crystal, space group, method, remark, enthalpy of mixing ΔH_mix from the C2/c end members BiNbO4 and BiTaO4 [meV per atom]
ordered BiTa0.5Nb0.5O4, C2, SG4, doubtful: it includes the strain energy of another functional's geometry, 0.522